{"formula": "Ba2 Cl2 Cu1 O2", "sg": "I4/mmm", "xc": "r2SCAN+rVV10", "E_f [eV/atom]": -2.4}
{"formula": "Ba15 O48 Pb1 Ti12 Zr4", "sg": "R3m", "xc": "DFT-HSE06", "E_f [eV/atom]": -3.2}
{"formula": "double perovskite calcium orthotellurate", "xc": "HSE06+D3", "E_f [eV/atom]": -2.6}
{"formula": "Ba1 Mn1 O6 Te1", "sg": "P312", "xc": "DFT-r2SCAN", "E_f [eV/atom]": -2.0}
{"formula": "Br5 Rb2 Sb1", "sg": "I4mm", "xc": "r2SCAN+rVV10", "E_f [eV/atom]": -1.4}
{"formula": "Cd1 Pd2 Pt1", "sg": "Cmmm", "xc": "DFT-r2SCAN", "E_f [eV/atom]": -0.3}
{"formula": "Ge1 Ni16 O48 Sn15", "sg": "R3", "xc": "r2SCAN+U", "E_f [eV/atom]": -1.6}
{"formula": "Sn(CO3)2", "sg": "Pa-3", "xc": "r2SCAN+rVV10", "E_f [eV/atom]": -1.5}
{"formula": "SrLa3Te4", "sg": "Cmmm", "xc": "r2SCAN+rVV10", "E_f [eV/atom]": -1.9}
{"formula": "Cr7 Mn16 O32 Pt1", "sg": "P-1", "xc": "DFT-HSE06", "E_f [eV/atom]": -2.0}
{"formula": "Ag2MgSiS4", "sg": "Pc", "xc": "HSE06+D3", "E_f [eV/atom]": -0.8}
{"formula": "Co1 Fe1 V2 Zr2", "sg": "C2/m", "xc": "DFT-r2SCAN", "E_f [eV/atom]": -0.1}
{"formula": "Al6 Hf1 Ti1", "sg": "P4/mmm", "xc": "DFT-r2SCAN", "E_f [eV/atom]": -0.4}
{"formula": "Nb2 O4 Sr1", "sg": "Pbcm", "xc": "DFT-HSE06", "E_f [eV/atom]": -2.8}
{"formula": "Ag2 Eu1 Li1 P2", "sg": "P-3m1", "xc": "DFT-r2SCAN", "E_f [eV/atom]": -0.7}
{"formula": "Cu2MgSiTe4", "sg": "I-4", "xc": "r2SCAN+rVV10", "E_f [eV/atom]": -0.3}